Calculated properties

diamond cubic silicon, point defect Cd_{Si}, net spin 3 μB at charge +1 and 2 μB at charge 0 by DFT (r2SCAN) (remark: the spin is unsure; one charge would lose its carrier to a band; such values missed their lab check) => Franck–Condon energy E_FC in final charge state +1, from the ground-state geometry of initial charge state 0 0.04 eV, Huang–Rhys S of the final charge state +1 after a vertical transition at the geometry of charge state 0 1.3, accepting-mode phonon energy ħΩ for charge state +1, along the +1/0 configuration coordinate 31 meV, Franck–Condon energy E_FC in final charge state 0, from the ground-state geometry of initial charge state +1 0.04 eV, Huang–Rhys S of the final charge state 0 after a vertical transition at the geometry of charge state +1 1.3, accepting-mode phonon energy ħΩ for charge state 0, along the +1/0 configuration coordinate 33 meV
gas-phase silyl-transfer TS leading from the reactants NbI5 and SiH2Cl2 to the products Nb(SiHCl2)I4 and HI, singlet path by ωB97X-D3(BJ) => length of the forming H–I bond 1.72 angstrom, Mayer bond order (MBO) of the H–I bond being formed 0.64
decomposition of HCOOH* to HCOO* + H* over Mo(321) in the presence of coadsorbed cyclopentadienyl (Cp) at 2.4 nm⁻², 1.67 nm² cell by rev-vdW-DF2 (remark: this method missed its lab check on clean surfaces' barriers; the layer has a lower arrangement that the search missed) => reaction barrier measured from the adsorbed reactant 0.27 eV, transition-state energy relative to the separately adsorbed products 1.59 eV
gas-phase reaction ZnCl2(NCMe) → ZnCl2 + MeCN, NCMe: acetonitrile by a collision-limit estimate on CCSD(T)//PBE0-D3(BJ) (remark: not checked against measurements) => maximum possible log10 k∞ at 200 °C, k∞ in s⁻¹ 8.6, maximum possible log10 k∞ at 300 °C, k∞ in s⁻¹ 9.8, maximum possible log10 k∞ at 400 °C, k∞ in s⁻¹ 10.7
HZO [#7], V_{Hf}–W_{Hf} complex, polar orthorhombic phase, Hf and Zr in alternate (001) planes, charge -3, spin 1/2, about C1 symmetry, nucleus: Zr with 7 O at 2.03 to 2.26 Å, 3.42 Å from the atom with the most spin by PBEsol on HSE06 geometries (remark: not checked against measurements; the sign means little, as η is near 1) => ⁹¹Zr quadrupole coupling constant C_Q -22.2 MHz
Si_Ga point defect in suspended monolayer GaTe by hybrid DFT (HSE06) (remark: not checked against measurements) => formation energy when neutral (from diamond-structure Si and solid Ga) 2.05 eV
O-deficient site (V_O) with added N close to the a-HfO2/a-InGa3Zn2O8 interface, 5.8 Å into the amorphous HfO2 from interface 1 by DFT (r2SCAN) (remark: one site in one model; includes a wider rearrangement of the stack; the same calculation in HSE06 missed its lab check) => (+5/+4) charge transition level above the VBM of amorphous InGa3Zn2O8 1.19 eV
amorphous oxide with a metal composition of In:Ga:Zn = 4:1:1, O atom (bonded to 4 In; 2.85 Å from the defect) at an O vacancy holding one H (charge +1; as H on metal; the missing O was bonded to 3 In; nearest metals In at 2.1 Å, In at 2.3 Å, In at 2.5 Å, In at 3.1 Å and In at 3.2 Å) by LAK on r2SCAN geometries (remark: such values missed their lab check; a learned potential made the glass) => electric quadrupole coupling constant C_Q of the O-17 nucleus 2.04 MHz
sapphire (aluminum oxide), Ga_{Al}–Cl_{O} complex, charge 0, spin 1/2, about C1 symmetry, nucleus: Cl with 3 Al at 2.13 to 2.23 Å and 1 Ga at 2.43 Å, part of the defect, 2.43 Å from the atom with the most spin by r2SCAN on HSE06 geometries (remark: this charge is never the stable one; the isotropic part lacks core polarization; in a test radical the isotropic part was over 25% off the all-electron value) => ³⁵Cl isotropic HFCC 33.6 MHz, anisotropic ³⁵Cl hyperfine parameter b (A∥ = a + 2b) 4.56 MHz
monoclinic HfO2 [P21/c], Ba on Hf's site next to Sr on Hf's site, in its lowest form at each charge by DFT (r2SCAN) (remark: not checked against measurements) => relaxation volume at charge -2, Fermi level at the top of the valence band 31.0 Å3, V_rel (q = -2, E_F = CBM) 29.2 Å3, strain derivative of the defect formation energy, dE_f/dε, for biaxial tension in the (001) plane, q = -2, E_F at the VBM -574 meV/%, dE^f/dε under [100] uniaxial tension, charge state -2, E_F = E_V -305 meV/%
gaseous BOI, name: iodooxoboron by binary-encounter-Bethe (BEB) theory on G0W0 levels//ωB97X-D3(BJ) (remark: not checked against measurements) => k_iz (Maxwellian, T_e = 2 eV) 1.5e-16 m³/s, k_iz (Maxwellian, T_e = 3 eV) 1.4e-15 m³/s, k_iz (Maxwellian, T_e = 5 eV) 1e-14 m³/s, k_iz (Maxwellian, T_e = 10 eV) 5.4e-14 m³/s
a single Ta adatom at an A step (with a square microfacet) of Al(111) by DFT-PBEsol (remark: a lower site may have been missed; the adatom is metastable, as it's lower once it enters or rearranges the surface) => energy at the lower step edge relative to the terrace -1.567 eV